Computed values

| Crystal | System | Method | Remark | Increase in Gibbs energy at 25 °C across the pair of points setting the barrier in ωB97M-V [kJ/mol] |
|---|---|---|---|---|
| hydrolysis of the Si–Ge bond in the SiGe cluster model SiH(GeH3)F-GeH3 by H2O in aqueous solution | in neat water with 3 additional explicit waters, associative route | B3LYP-D4/C-PCM | this method missed its lab check; ωB97M-V's barriers for Ge and SiGe are far above those from measured etch rates | 84.8 |
| the aqueous cleavage of the Si-Si bond of SiH-Si at a corner of a ten-atom cage cut from silicon and capped with H, as on a (111) face (a cluster model of silicon) by HF | 3 further explicit waters, etchant at 1 mol/L, associative path | B3LYP-D4/C-PCM | this method missed its lab check | 148.3 |